DFT results

TiSi (Pnma), Co_Si center | PBEsol + defect scattering theory (remark: not checked against measurements; only the initial slope, as a whole at.% may add far less; it's magnetic in only some functionals) | Δρ0,avg/c in the dilute limit 140 μΩ cm per at.%
Mo(NtBu)2(NMe2)2 adsorbed on bare TiN(100), associative (non-dissociative) adsorption at 0.56 nm⁻² | rev-vdW-DF2 | shortest bond length between an N atom of the adsorbate and an Ti atom of the surface 1.97 Å
BAs (F-43m), Mg on B's site at the coherent twin boundary on (111), a rotation twin, charge -1 | PBEsol on rescaled r2SCAN geometries (VASP) (remark: not checked against measurements; uncertain by about 0.005 eV from the potential step across the fault) | dopant segregation energy at the site closest to the fault plane, taken from the side of the polar fault with the lower dopant energy, negative values meaning segregation is favored -0.078 eV | dopant segregation energy at the most favorable site near the fault, taken from the side of the polar fault with the lower dopant energy, negative values meaning segregation is favored -0.139 eV
amorphous In-Ga-Zn oxide (In:Ga:Zn = 1:1:4), O atom (neighbours Ga at 1.90 Å (which has 4 O), Zn at 2.02 Å (5 O), Zn at 2.07 Å (4 O), Zn at 2.10 Å (5 O); 3.96 Å from the defect) at an O vacancy (charge 0; the missing O was bonded to 1 In, 1 Ga and 1 Zn; nearest metals Ga at 1.4 Å, Zn at 1.5 Å, In at 2.8 Å, Ga at 3.3 Å and Zn at 3.5 Å), 1 eV broadening, energy scale calibrated to ZnO's measured peak | r2SCAN with half a core hole (remark: not checked against measurements; a learned potential made the glass) | cross section at the 1st of 2 maxima in the O K-edge NEXAFS spectrum 1.08 Mb | σ_peak (O K-edge, 2nd of 2 peaks) 1.00 Mb
amorphous Al2O3 surface bearing 7.2 OH groups per nm², WCl5 adsorbed on a full inhibitor layer of aniline (bound by aniline + OH* → C6H6N* + H2O; 4.5 per nm²), 1.11 nm² surface unit cell, gas-phase pressure of 10 Pa | transition-state theory on HSE06-D3(BJ)//r2SCAN+rVV10 (remark: not checked against measurements; its electronic state is in doubt; one patch of a glass that a learned potential made; the slab has a lower form; with estimated vibrations) | log10 of the fractional coverage of physisorbed or chemisorbed intact molecules in equilibrium with the gas at 400 °C, not counting reactions -10.0
reaction FeOBr2⁺(g, rearranged) → FeBr2⁺(g) + O(g) | ωB97M-V//ωB97X-D3(BJ) (remark: not checked against measurements; the double hybrid and the other functionals disagree) | dissociation energy (T = 0 K) 2.52 eV
freestanding (111)-oriented monoclinic HfO2 (P21/c) thin film with a thickness of 5 cation layers, NH3 uptake: 1 per 49 Å² per face | PBEsol on r2SCAN+rVV10 geometries (remark: not checked against measurements) | γ_surf (mean of both faces, relative to the crystal and free NH3 at 0 K) 0.90 J/m^2 | relative energy (references: bulk monoclinic P21/c and free NH3, 0 K) 271.6 meV per cation | average adsorption energy E_ads per NH3 molecule, referenced to the clean slab (negative if favourable) -1.534 eV
beta-Si3N4, O_i center, charge -1, spin 1/2, about Cs symmetry, nucleus: Si with 4 N at 1.72 to 1.74 Å, 2.82 Å from the atom with the most spin, mean of 2 alike | DFT-HSE06 (remark: this charge is never the stable one; the isotropic part lacks core polarization) | isotropic HFCC of ²⁹Si 2.51 MHz | ²⁹Si dipolar hyperfine coupling T (A∥ = a_iso + 2T) -0.82 MHz
amorphous In-Ga-Zn oxide (In:Ga:Zn = 1:3:6), 13 O atoms (those within 4 Å of the defect) at an O vacancy holding one H (charge -1; as H on metal; the missing O was bonded to 1 In, 2 Ga and 1 Zn; nearest metals Ga at 1.7 Å, Ga at 1.7 Å, Zn at 1.9 Å, In at 2.6 Å and Ga at 3.2 Å) | DFT-r2SCAN (remark: not checked against measurements; a learned potential made the glass; metals trap two of the electrons, and in HSE06 such forms are almost never as stable as charge +1; without the cell's charged background, about 0.2 eV higher per unit of positive charge) | average defect-induced change in the initial-state O 1s binding energy of the same atoms -0.16 eV
Si2N2O (amorphous), reaction Si-N + NH3 → Si-NH2 + H-N of one molecule with one Si-N bond, at the bond with the most stable TS found | r2SCAN on r2SCAN+rVV10 geometries (remark: barely checked against measurements; a learned potential made the glass; probably about 0.2 eV too low, to judge by coupled cluster on molecules) | activation energy Ea from the lowest-energy pre-reaction state at the bond 0.43 eV
adlayer of RuCp on Ru(10-15), A = 1.69 nm² | optB88-vdW//rev-vdW-DF2 (remark: not checked against measurements) | adsorbate formation energy averaged over the layer, 0.6 nm⁻², with chemical potentials set by Ru(s), CH4(g) and H2(g) 3.85 eV | adsorbate formation energy averaged over the layer, 1.2 nm⁻², with chemical potentials set by Ru(s), CH4(g) and H2(g) 3.90 eV | adsorbate formation energy averaged over the layer, 1.8 nm⁻², with chemical potentials set by Ru(s), CH4(g) and H2(g) 3.99 eV | adsorbate formation energy averaged over the layer, 2.4 nm⁻², with chemical potentials set by Ru(s), CH4(g) and H2(g) 4.05 eV | adsorbate formation energy averaged over the layer, 3.0 nm⁻², with chemical potentials set by Ru(s), CH4(g) and H2(g) 4.34 eV | adsorbate formation energy averaged over the layer, 3.5 nm⁻², with chemical potentials set by Ru(s), CH4(g) and H2(g) 4.52 eV
gas-phase dissociative ionization e⁻ + MeN=CH2 → CH3NCH⁺ + H + 2 e⁻, parent molecule: N-methylmethanimine | r2SCAN-D4//ωB97X-D3(BJ) | thermochemical onset at 0 K 10.39 eV
tricarbonyl(2,3-dimethylbutadiene)ruthenium adsorbed on diamond(100)-(2×1), with one H on each dimer atom, associative (non-dissociative) adsorption at 0.99 nm⁻² | r2SCAN+rVV10 | surface deformation energy 0.00 eV | E_def(adsorbate) 0.01 eV | interaction term of the adsorption energy, with adsorbate and surface in their deformed geometries -0.53 eV | nonlocal vdW term of the adsorption energy -0.47 eV
HfO2:Zr (space group P42/nmc, 50 at.% Zr on a cation basis, dopants successively filling neighboring cation planes ⊥ the polar phase's a axis), no applied stress or strain, modeled with a Hf16Zr16O64 cell | DFT-HSE06 (remark: the same calculation in r2SCAN+rVV10 missed its lab check; functionals disagree widely) | tr(ε^S)/3 (static, relative) 69.4 | lowest principal clamped static permittivity ε^S 17.7 | middle principal static relative permittivity at fixed strain 93.1 | largest principal static dielectric constant at fixed strain 97.4
isolated neutral S–Hg diatomic system, lowest state found, E(AB) − E(A) − E(B) | scalar-relativistic ωB97M-V (remark: not checked against measurements) | energy relative to the separated atoms at R = 1.3 Å 36.82 eV | energy relative to the separated atoms at R = 1.4 Å 23.41 eV | energy relative to the separated atoms at R = 1.5 Å 14.54 eV | energy relative to the separated atoms at R = 1.6 Å 8.682 eV | energy relative to the separated atoms at R = 1.8 Å 2.442 eV | energy relative to the separated atoms at R = 2 Å 0.095 eV
(-111) crystal plane of beta-phase ZrF4, as a surface, reaction Zr* + 4 F* + HI(g) → Zr vacancy + ZrF3I(g) + HF(g) at a top Zr atom (originally bonded to 6 F), cell area 1.80 nm² | RPBE//r2SCAN+rVV10 (remark: r2SCAN+rVV10 missed its lab check on which materials etch) | total reaction energy per atom removed 0.88 eV
an O vacancy near the interface of La-doped HfO2/SiO2 on Si(001), 0.2 Å into the amorphous HfO2 from interface 2, the first interface of SiO2 with HfO2 | HISS (remark: one site in one model; one charge is only metastable; includes a wider rearrangement of the stack; a lower structure may be missing; the same calculation in HSE06 missed its lab check) | (+2/+1) charge transition level above the Si VBM 2.59 eV | (+2/0) charge transition level above the Si VBM 1.85 eV
a-In–Ga–Zn–O with cation ratio In:Ga:Zn = 1:3:2, Zn atom (neighbours O at 1.92, 1.95, 1.98 and 2.01 Å; nearest metal Ga at 3.01 Å; 3.26 Å from the defect) at an O vacancy (charge +2; the missing O was bonded to 1 In, 1 Ga and 1 Zn; nearest metals Zn at 2.4 Å, In at 2.5 Å, Ga at 2.8 Å, Zn at 3.1 Å and Zn at 3.3 Å) | HSE06 on r2SCAN geometries (remark: such values missed their lab check; a learned potential made the glass) | electric quadrupole interaction constant C_Q(⁶⁷Zn) 16.9 MHz | asymmetry parameter η of the electric field gradient tensor 0.88
cyclo[CH2CH2CH2CH2CHCH] adsorbed on Mo(111) | rev-vdW-DF2 | closest C(ads)–Mo(surf) contact 2.29 Å | closest H(ads)–Mo(surf) contact 2.10 Å | r(C–H) within the adsorbate 1.14 Å | longest C-C bond length in the adsorbate 1.55 Å
I in place of one Si atom 3.1 Å below the Ni-terminated δ-Ni2Si(100) surface, axes b < a < c | RPBE on rescaled rev-vdW-DF2 geometries (remark: the same calculation in rev-vdW-DF2 missed its lab check on pure metals; the clean slab may be magnetic; metastable, as a structure with a displaced host atom lies lower) | formation energy of substitutional I on the Si site relative to HI(g) − 1/2 H2(g) and Si(s) 4.43 eV
outdiffusion of atomic sulfur at the nickel/silicon-terminated NiSi(111) surface, axes b < a < c, 1.3 S atoms/nm², from its most stable site up to 2.15 Å deep to that on the surface | rev-vdW-DF2 (remark: not checked against measurements; a whole plane shifted sideways, so it may depend on the slab's size; metastable, as a structure with a displaced host atom lies over 1 eV lower; the saddle leads to a state with a displaced host atom) | energy barrier for the entire pathway, neglecting zero-point vibrational energy 0.00 eV
isolated neutral He–Hg diatomic system, lowest state found, E(AB) − E(A) − E(B) | scalar-relativistic CCSD(T) (remark: not checked against measurements) | energy relative to the separated atoms at R = 0.35 Å 735.1 eV | energy relative to the separated atoms at R = 0.4 Å 520.0 eV | energy relative to the separated atoms at R = 0.45 Å 375.1 eV | energy relative to the separated atoms at R = 0.5 Å 275.7 eV | energy relative to the separated atoms at R = 0.6 Å 157.0 eV | energy relative to the separated atoms at R = 0.7 Å 94.91 eV
amorphous In-Zn oxide (In:Zn = 1:5), O atom (bonded to 1 In and 3 Zn at 1.92 to 2.25 Å) (the higher in coupling of 2 such), defect-free, quenched sample 1 | r2SCAN with semicore states (remark: such values missed their lab check; a learned potential made the glass) | ¹⁷O NMR quadrupolar coupling parameter C_Q -1.59 MHz
C54 TiSi2(001) / 7 atomic planes of N-terminated rock-salt TiN(111) / bcc Mo(110) junction, in bottom-up order, commensurate supercell of 7:18:20 surface cells, at most 3.1% strain, close-packed directions of adjacent crystals misoriented by 15° then 0°, a shortest and c longest | DFT-r2SCAN (remark: an idealized interface; a lower structure may exist) | interlayer distance between the lower TiSi2 and TiN 1.27 Å | shortest Si-N contact at the bottom TiN-on-TiSi2 interface 1.68 Å | shortest Si-Ti contact at the bottom TiN-on-TiSi2 interface 2.66 Å | shortest Ti-N contact at the bottom TiN-on-TiSi2 interface 1.98 Å | shortest Ti-Ti distance (between the lower TiSi2 and the TiN) 2.83 Å